Simulation summary

TiMnFe4 [F-43m] by r2SCAN meta-GGA => energy of formation -0.12 eV/atom
L10 FePd(101) surface by r2SCAN meta-GGA (remark: on (101), next to Fe and Pd) => barrier to splitting adsorbed N2 in r2SCAN 2.46 eV, barrier to splitting gaseous N2 in r2SCAN 2.25 eV, energy of N2's fragments side by side in r2SCAN 1.57 eV, transition-state energy for splitting N2 in r2SCAN 2.246 eV
WN2 [P6422], V on W's site by r2SCAN, against HSE06's band edges => defect's donor level, below the conduction-band bottom 1.12 eV, defect's acceptor level, above the valence-band top 0.46 eV, defect's deepest level, from the nearer band edge 0.46 eV
Na3SnSb3 [Cm] by RPBE (remark: +0.61 eV on another face) => adsorption energy of H by RPBE -0.13 eV